Task: estimate the DD-PBE0 on HSE06 geometries result for S on N's site next to a vacancy of Ga in wurtzite GaN in P63mc (charge -1, spin 1/2, about C1 symmetry, nucleus: S with 3 Ga at 2.24 to 2.27 Å, part of the defect, 3.08 Å from the atom with the most spin).
Answer: e²Qq/h of ³³S 6.28 MHz and net spin within the atom's Voronoi cell 0.025 electrons

Q: What does HSE06 give for N-site C paired with N-site S in c-BN (charge +1, spin 1/2, about Cs symmetry, nucleus: S with 4 B at 1.79 to 1.81 Å, part of the defect, 2.5 Å from the atom with the most spin)?
A: The e²Qq/h of ³³S is -6.78 MHz, the asymmetry parameter of the electric-field-gradient (EFG) tensor is 0.09, the net spin within the atom's Voronoi cell is 0.088 electrons, the PAW-sphere s spin population of the atom is 0.007 electrons, the p-projected spin magnetization within the atom's PAW sphere is 0.072 electrons and the atomic d spin population ρ_d (PAW sphere) is 0.005 electrons.